{"formula": "orthorhombic Zn2IrLa", "sg": "Cmcm, orthorhombic", "xc": "r2SCAN meta-GGA", "minimum Ir–Zn interatomic distance [Å]": 2.62, "minimum La–Ir interatomic distance [Å]": 2.76}
{"formula": "triclinic V6O7F5", "sg": "P1, triclinic", "xc": "r²SCAN+U", "minimum V–O interatomic distance [Å]": 1.77, "minimum V–F interatomic distance [Å]": 1.97}
{"formula": "hexagonal V3ScB8", "sg": "P6/mmm, hexagonal", "xc": "r2SCAN meta-GGA", "smallest boron–boron separation d_min [Å]": 1.74, "minimum V–B interatomic distance [Å]": 2.28, "minimum Sc–B interatomic distance [Å]": 2.49}
{"formula": "Ba3PtAu", "sg": "Cmmm", "xc": "r2SCAN meta-GGA", "minimum Ba–Pt interatomic distance [Å]": 3.08, "minimum Ba–Au interatomic distance [Å]": 3.24}
{"formula": "Cs2CoPt2Se4", "sg": "Fmmm", "xc": "r²SCAN+rVV10", "minimum Co–Se interatomic distance [Å]": 2.36, "minimum Pt–Se interatomic distance [Å]": 2.47, "minimum Cs–Se interatomic distance [Å]": 3.62}
{"formula": "trigonal Pb2Rb2Si2O7", "sg": "P-3m1, trigonal", "xc": "r2SCAN meta-GGA", "minimum Si–O interatomic distance [Å]": 1.63, "minimum Pb–O interatomic distance [Å]": 2.20, "minimum Rb–O interatomic distance [Å]": 3.03}
{"formula": "monoclinic Y2Si9B36C", "sg": "Cm, monoclinic", "xc": "r2SCAN meta-GGA", "minimum B–C interatomic distance [Å]": 1.62, "smallest boron–boron separation d_min [Å]": 1.69, "minimum Si–C interatomic distance [Å]": 1.83, "minimum Si–B interatomic distance [Å]": 1.95, "smallest silicon–silicon separation d_min [Å]": 2.35, "minimum Y–B interatomic distance [Å]": 2.77}
{"formula": "orthorhombic Au3Ti", "sg": "Pmmn, orthorhombic", "xc": "r2SCAN meta-GGA", "smallest gold–gold separation d_min [Å]": 2.80, "minimum Ti–Au interatomic distance [Å]": 2.81}
{"formula": "Hf4Co4Si7", "sg": "I4/mmm", "xc": "r2SCAN meta-GGA", "minimum Co–Si interatomic distance [Å]": 2.34, "smallest silicon–silicon separation d_min [Å]": 2.35, "minimum Hf–Si interatomic distance [Å]": 2.70}
{"formula": "tetragonal CuPtZrSi2", "sg": "I-4m2, tetragonal", "xc": "r2SCAN meta-GGA", "smallest silicon–silicon separation d_min [Å]": 2.28, "minimum Cu–Si interatomic distance [Å]": 2.39, "minimum Pt–Si interatomic distance [Å]": 2.39, "minimum Zr–Si interatomic distance [Å]": 2.95}
{"formula": "Th4GeTe4", "sg": "C2/m", "xc": "r²SCAN+rVV10", "minimum Th–Ge interatomic distance [Å]": 2.91, "minimum Th–Te interatomic distance [Å]": 3.18}
{"formula": "tetragonal CrCo3N4", "sg": "I-42m, tetragonal", "xc": "r2SCAN meta-GGA", "minimum Cr–N interatomic distance [Å]": 1.80, "minimum Co–N interatomic distance [Å]": 1.88}
{"formula": "cubic lithium tetraselenophosphate", "sg": "P-43m, cubic", "xc": "r²SCAN+rVV10", "minimum P–Se interatomic distance [Å]": 2.21, "minimum Li–Se interatomic distance [Å]": 2.56}
{"formula": "tetragonal ZnNi9Sc2", "sg": "P4/mmm, tetragonal", "xc": "r2SCAN meta-GGA", "smallest nickel–nickel separation d_min [Å]": 2.47, "minimum Ni–Zn interatomic distance [Å]": 2.47, "minimum Sc–Ni interatomic distance [Å]": 2.58}
{"formula": "monoclinic Ir2Ni3B2", "sg": "C2/m, monoclinic", "xc": "r2SCAN meta-GGA", "minimum Ni–B interatomic distance [Å]": 2.00, "minimum Ir–B interatomic distance [Å]": 2.16}
{"formula": "rhombohedral Am3NaI8", "sg": "R-3m, rhombohedral", "xc": "r²SCAN+rVV10", "minimum Am–I interatomic distance [Å]": 3.17, "minimum Na–I interatomic distance [Å]": 3.18}
{"formula": "D022 Ni3V", "sg": "I4/mmm, tetragonal", "xc": "r2SCAN meta-GGA", "smallest nickel–nickel separation d_min [Å]": 2.47, "minimum V–Ni interatomic distance [Å]": 2.47}
{"formula": "tetragonal BiIrCa2N", "sg": "P4/mmm, tetragonal", "xc": "r2SCAN meta-GGA", "minimum Ir–N interatomic distance [Å]": 1.86, "minimum Ca–N interatomic distance [Å]": 2.71, "minimum Ca–Bi interatomic distance [Å]": 3.29}
{"formula": "tetragonal CoLa2RaS5", "sg": "I4/mcm, tetragonal", "xc": "r2SCAN meta-GGA", "minimum Co–S interatomic distance [Å]": 2.27, "minimum La–S interatomic distance [Å]": 2.85, "minimum Ra–S interatomic distance [Å]": 3.43}
{"formula": "tetragonal InZr6Mg", "sg": "P4/mmm, tetragonal", "xc": "r2SCAN meta-GGA", "minimum Mg–Zr interatomic distance [Å]": 3.16, "minimum Zr–In interatomic distance [Å]": 3.16, "smallest zirconium–zirconium separation d_min [Å]": 3.16}
{"formula": "orthorhombic Sn2Mg5La", "sg": "Immm, orthorhombic", "xc": "r2SCAN meta-GGA", "minimum Mg–Sn interatomic distance [Å]": 2.88, "minimum La–Sn interatomic distance [Å]": 3.33}
{"formula": "monoclinic Al2MoTi8", "sg": "C2/m, monoclinic", "xc": "r2SCAN meta-GGA", "minimum Ti–Mo interatomic distance [Å]": 2.69, "smallest titanium–titanium separation d_min [Å]": 2.71, "minimum Ti–Al interatomic distance [Å]": 2.76}
{"formula": "monoclinic C12S2Cl10", "sg": "C2/c, monoclinic", "xc": "r²SCAN+rVV10", "smallest carbon–carbon separation d_min [Å]": 1.40, "minimum C–Cl interatomic distance [Å]": 1.71, "minimum C–S interatomic distance [Å]": 1.77}
{"formula": "hexagonal SnGaTi4", "sg": "P-6m2, hexagonal", "xc": "r2SCAN meta-GGA", "minimum Ti–Ga interatomic distance [Å]": 2.67, "minimum Ti–Sn interatomic distance [Å]": 2.67, "smallest titanium–titanium separation d_min [Å]": 2.77}